First-principles data

Calculations on a lone Ru adatom at a B step of Ru(0001) whose edge carries Mg in every third site, the step having a triangular microfacet with transition-state theory on PBEsol (remark: the same calculation in r2SCAN+rVV10 missed its lab check on barriers; the adatom is metastable, as it's lower once it enters or rearranges the surface; functionals disagree on its spin; the added element's arrangement is assumed) yield a downhill hop rate across the step edge, per path, 25 °C of 0.00013 s⁻¹, a downhill hop rate across the step edge, per path, 100 °C of 0.25 s⁻¹, a downhill hop rate across the step edge, per path, 250 °C of 1400 s⁻¹ and a downhill hop rate across the step edge, per path, 400 °C of 170000 s⁻¹.
With transition-state theory on RPBE with PBEsol's prefactor, we obtain for an isolated Rh adatom at an Ni-alloyed A-type step edge on Rh(111) (Ni in alternate edge sites) (remark: the same calculation in r2SCAN+rVV10 missed its lab check on barriers; the slab's magnetism may be an artefact; the added element's arrangement is assumed) a downhill hop rate across the step edge, per path, 25 °C of 73 s⁻¹, a downhill hop rate across the step edge, per path, 100 °C of 9000 s⁻¹, a downhill hop rate across the step edge, per path, 250 °C of 2.2e+06 s⁻¹ and a downhill hop rate across the step edge, per path, 400 °C of 4.6e+07 s⁻¹.
With transition-state theory on r²SCAN+rVV10, we obtain for a single Cu adatom at a B-type step on Cu(111) with Sn in every other edge site (remark: this method missed its lab check on barriers; the adatom is metastable, as it's lower once it enters or rearranges the surface; the added element's arrangement is assumed) a downhill hop rate across the step edge, per path, 25 °C of 31 s⁻¹, a downhill hop rate across the step edge, per path, 100 °C of 4900 s⁻¹, a downhill hop rate across the step edge, per path, 250 °C of 1.6e+06 s⁻¹ and a downhill hop rate across the step edge, per path, 400 °C of 3.9e+07 s⁻¹.
Calculations on stepped Mo(110) with a single Mo adatom and a close-packed step having Ge at every second edge position with transition-state theory on PBEsol with r²SCAN+rVV10's prefactor (remark: the same calculation in r2SCAN+rVV10 missed its lab check on barriers; the adatom is metastable, as it's lower once it enters or rearranges the surface; the added element's arrangement is assumed) yield a downhill hop rate across the step edge, per path, 25 °C of 1.2e-20 s⁻¹, a downhill hop rate across the step edge, per path, 100 °C of 4.1e-14 s⁻¹, a downhill hop rate across the step edge, per path, 250 °C of 1.1e-06 s⁻¹ and a downhill hop rate across the step edge, per path, 400 °C of 0.015 s⁻¹.
With transition-state theory on RPBE with r²SCAN+rVV10's prefactor, we obtain for a single Ir adatom at an A step (with a square microfacet), with Ta in every second site of its edge, of Ir(111) (remark: the same calculation in r2SCAN+rVV10 missed its lab check on barriers; the added element's arrangement is assumed) a downhill hop rate across the step edge, per path, 25 °C of 21000 s⁻¹, a downhill hop rate across the step edge, per path, 100 °C of 880000 s⁻¹, a downhill hop rate across the step edge, per path, 250 °C of 6.1e+07 s⁻¹ and a downhill hop rate across the step edge, per path, 400 °C of 6.5e+08 s⁻¹.